DFT results

At the DD-RSH-CAM level, Al5As4Sb in I-4 shows a calculated bandgap of 1.97 eV.